Computed values

Q: What does r2SCAN give for a solute Ga atom at the [001] symmetric tilt CSL boundary Σ17(410) in fcc Cu (areal solute density 1/0.79 nm⁻²) (remark: this method missed its lab check)?
A: The solute segregation energy to the lowest-energy site from a substitutional site in bulk Cu (negative if bound) is -0.17 eV.

Q: What does r2SCAN give for Ar at the Cu/TiN coincidence phase boundary with (111) planes facing each other and N-terminated TiN (one solute per 0.66 nm² of interface, lattice-matched at 4:3 surface cells with a 30° twist, mismatch strain of -2.4% and -2.4% taken up by TiN) (remark: not checked against measurements; an idealized interface, with no sites tried inside the TiN)?
A: The solute segregation energy to the lowest-energy site from a substitutional site in bulk Cu (negative if bound) is -0.76 eV.

Task: estimate the r2SCAN result for Ag impurity at the coincidence interface of (111)-oriented Cu and (110)-oriented W (A = 1.11 nm² per solute, coincidence lattice of 10:8 surface meshes, azimuthal rotation 5.3°, W strained by -0.3% and -2.3%) (remark: not checked against measurements; an idealized interface, with no sites tried inside the W).
Answer: solute segregation energy to the lowest-energy site from a substitutional site in bulk Cu (negative if bound) -0.07 eV

Q: What does r2SCAN give for interfacial W in the Cu(111)/Ta-TaN(0001) coincidence interface (Ta-terminated TaN, WC structure type) (one solute per 0.66 nm² of interface, lattice-matched at 4:3 surface cells with a 30° twist, mismatch strain of -0.6% and -0.6% taken up by TaN) (remark: not checked against measurements; an idealized interface, with no sites tried inside the TaN)?
A: The solute segregation energy to the lowest-energy site from a substitutional site in bulk Cu (negative if bound) is -1.12 eV.

Q: What does r2SCAN give for Ta at the coincidence-site interface formed by Cu(111) and 3C-SiC(-1-1-1) with C termination (one solute per 0.72 nm² of interface, lattice-matched at 13:9 surface cells with a 13.9° twist, mismatch strain of -1.4% and -1.4% taken up by SiC) (remark: not checked against measurements; an idealized interface, with no sites tried inside the SiC)?
A: The solute segregation energy to the lowest-energy site from a substitutional site in bulk Cu (negative if bound) is -1.64 eV.

Task: estimate the r2SCAN result for the Cu(111)/bcc Ta(110) CSL heterointerface containing Se (solute on the most open Cu site, 0.78 nm² per solute atom, 14:10 surface-cell match, 10.2° rotation, Ta strain 3.1% and -2.7%) (remark: not checked against measurements; an idealized interface, with no sites tried inside the Ta).
Answer: segregation energy relative to a substitutional site in bulk Cu (negative = favorable segregation) -0.86 eV

Task: estimate the PBEsol result for Ir impurity at the coincidence interface of (111)-oriented Cu and (0001)-oriented Ru (A = 0.72 nm² per solute, coincidence lattice of 13:12 surface meshes, azimuthal rotation 16.1°, Ru strained by -2.7% and -2.7%) (remark: not checked against measurements; an idealized interface, with no sites tried inside the Ru).
Answer: solute segregation energy to the lowest-energy site from a substitutional site in bulk Cu (negative if bound) -0.21 eV

Q: What does r2SCAN give for Ga at the Cu/SiO2 coincidence phase boundary, (111) plane of Cu against the O-terminated (0001) plane of α-quartz SiO2 (solute at the most stable interstitial site, one per 0.66 nm², 4:1 coincidence cell, 0° rotation, SiO2 strained by 2.8% and 2.8%) (remark: not checked against measurements; an idealized interface, with no sites tried inside the SiO2)?
A: The segregation energy relative to a substitutional site in bulk Cu (negative = favorable segregation) is -0.03 eV.

Q: What does RPBE give for Y at the coincidence-site-lattice (CSL) interface of Cu(111) and trigonal Ta2N(0001) with Ta termination (one solute per 0.72 nm² of interface, lattice-matched at 13:9 surface cells with a 13.9° twist, mismatch strain of -1.2% and -1.2% taken up by Ta2N) (remark: not checked against measurements; an idealized interface, with no sites tried inside the Ta2N)?
A: The solute segregation energy to the lowest-energy site from a substitutional site in bulk Cu (negative if bound) is -0.48 eV.

Q: What does rev-vdW-DF2 give for atomic indium at the coherent boundary between (111)-oriented Cu and two-layer h-BN (one solute per 0.66 nm² of interface, lattice-matched at 1:1 surface cells with a 0° twist, mismatch strain of 0.7% and 0.7% taken up by BN) (remark: not checked against measurements; an idealized interface, with no sites tried inside the BN)?
A: The solute segregation energy to the lowest-energy site from a substitutional site in bulk Cu (negative if bound) is -0.81 eV.

Task: estimate the r2SCAN result for La at the coincidence interface of Cu(111) with β-Si3N4(0001) (substituting for Cu 0.3 Å from the interface plane, one solute atom per 0.50 nm², matched at 9:1 surface cells, rotated by 0°, Si3N4 strained by -0.3% and -0.3%) (remark: not checked against measurements; an idealized interface, with no sites tried inside the Si3N4; the solute relaxes over 1 Å off that site).
Answer: segregation energy relative to a substitutional site in bulk Cu (negative = favorable segregation) -2.64 eV

Q: What does RPBE give for Co impurity at the coincidence interface of (111)-oriented Cu and (110)-oriented Mo (A = 1.11 nm² per solute, coincidence lattice of 10:8 surface meshes, azimuthal rotation 5.3°, Mo strained by 0.3% and -1.7%) (remark: not checked against measurements; an idealized interface, with no sites tried inside the Mo)?
A: The solute segregation energy to the lowest-energy site from a substitutional site in bulk Cu (negative if bound) is -0.34 eV.

Q: What does r2SCAN give for Zn at the coincidence interface of Cu(111) with N-terminated wurtzite AlN(000-1) (one solute atom per 0.72 nm², matched at 13:9 surface cells, rotated by 13.9°, AlN strained by -2.2% and -2.2%) (remark: not checked against measurements; an idealized interface, with no sites tried inside the AlN; the cell's two interfaces act on each other across the thin layer)?
A: The solute segregation energy to the lowest-energy site from a substitutional site in bulk Cu (negative if bound) is -0.54 eV.